First-principles data

CoAuAl3 in P3m1, +2% uniaxial strain along [0001]; EAM (force field); elastic strain energy: 1.558 meV/atom; uniaxial stress (tension positive): 1.389 GPa
Pb2ZrSnO6 in Pmm2, -1.5% [100] uniaxial strain; GGA-PBE; hole effective mass (harmonic mean over directions): 0.964 mₑ; elastic strain energy: 2.077 meV/atom; uniaxial stress (tension positive): -2.875 GPa
KCr4F13 in I-4; r²SCAN; maximum atom-resolved spin moment: 2.850 μB
ordered Sn0.75Ge0.25O2 in Pmmm; r2SCAN+rVV10; electron effective mass m*: 0.21 mₑ